First-principles data

Crystal; System; Functional; Remark; Result
amorphous In-Ga-Zn oxide (In:Ga:Zn = 10:1:1); "H atom (of a hydroxyl; nearest O at 1.043 and 1.42 Å; its O has In at 2.01 Å (which has 5 O), In at 2.16 Å (6 O), In at 2.49 Å (5 O)) at interstitial H (charge +1; as a hydroxyl; nearest metals In at 2.5 Å, In at 2.6 Å, In at 2.6 Å, In at 2.7 Å and In at 3.2 Å)"; DFT (r2SCAN); "such values missed their lab check, which had only other elements; a learned potential made the glass"; "nuclear quadrupole coupling constant C_Q of ²H 0.113 MHz; asymmetry parameter of the nuclear quadrupole interaction 0.09"
near-interface V_N in a pseudomorphic Al₀.₂₅Ga₀.₇₅N/GaN(0001) heterostructure; 6.2 Å into the GaN from interface 2, the N face, (000-1), of GaN against Al0.25Ga0.75N, total charge +2, reaction: H in the N vacancy → the vacancy + H on a nearby anion; DFT (r2SCAN); "one path at one site in one model; the products have a lower arrangement; not checked against measurements"; "reverse activation energy 0.77 eV; reaction energy ΔEr (EFS − EIS) 1.53 eV"
the reaction MoO2(acac)2* → MoO(acac)2* + O* on Mo(321) precovered with 7.8 H per nm²; 1.67 nm² cell, acac: acetylacetonate; harmonic transition-state theory on rev-vdW-DF2; "this method missed its lab check on clean surfaces' barriers; the barrier may be far too high, as the path may not begin at the reactant's lowest pose; no saddle was found on the path; may be too fast, as any rise to the separated fragments isn't counted"; "log10 of the forward rate constant in s⁻¹ at 200 °C 2.4; log10 of the forward rate constant in s⁻¹ at 300 °C 4.4; log10 of the forward rate constant in s⁻¹ at 400 °C 5.8; log10 of the reactive uptake coefficient at 300 °C, excluding site blocking by the layer 0.0"
amorphous In-Zn oxide (In:Zn = 1:5); O atom (of those within 4 Å) whose 1s level changes most at interstitial H (charge -1); HSE06 ΔSCF on r²SCAN geometries; "not checked against measurements; a learned potential made the glass; some sites aren't minima in HSE06; some sites include a lasting rearrangement of the glass; most sites probably have a lower form"; 1σ spread of the O 1s core-level binding-energy shift over 24 sites 0.39 eV
amorphous InZnO_x (In/Zn = 5/1); O atom (neighbours In at 2.06 Å (which has 4 O), In at 2.13 Å (6 O), In at 2.13 Å (6 O), In at 2.46 Å (6 O)), defect-free, quenched sample 5, 1 eV broadening, energy scale calibrated to ZnO's measured peak; LAK with a full core hole on r²SCAN geometries; "not checked against measurements; a learned potential made the glass"; "O K-edge σ_abs at peak 1 of 2 0.85 Mb; O K-edge XAS peak cross-section (peak 2 of 2) 0.82 Mb"
amorphous oxide with a metal composition of In:Ga:Zn = 1:1:2; "Zn atom (bonded to 4 O; 3.82 Å from the defect) at interstitial H (charge +1; as a hydroxyl; nearest metals Zn at 2.4 Å, Zn at 2.6 Å, Zn at 2.8 Å, Ga at 2.9 Å and In at 3.0 Å)"; HSE06 on r²SCAN geometries; "such values missed their lab check; a learned potential made the glass; includes a lasting rearrangement of the glass"; C_Q(⁶⁷Zn) 20.7 MHz
the aqueous cleavage of the Si-O bond of Si(CH3)2F-OSiH3 (a cluster model of a low-k organosilicate) by water; 3 further explicit waters, in pure water, associative path; LC-ωPBE-D3(BJ)/SMD//B3LYP-D4; this method missed its lab check; "G_rel of the 1st intermediate (adduct, T = 25 °C, referenced to separated reactants) 90.4 kJ/mol; ΔG of the second intermediate vs. separated reactants (adduct, 25 °C) 93.9 kJ/mol"
the reaction H2* → 2 H* on Ni-terminated δ-Ni2Si(100) (axes b < a < c) precovered with 13.4 Si per nm²; 1.05 nm² cell; harmonic transition-state theory on rev-vdW-DF2; "this method missed its lab check on clean surfaces' barriers; the surface itself rearranges"; log10 of the reverse rate coefficient in s⁻¹ per surface site at 300 °C, for unit coverages of the reacting species -3.5